At the r²SCAN level, the Al dopant at a twin boundary on the (21-31) plane of hcp ruthenium (areal solute density 1.07 atoms/nm²) (remark: this method missed its lab check) shows a most negative segregation energy among the sites, from the most stable site in bulk Ru (negative = attractive) of -0.59 eV.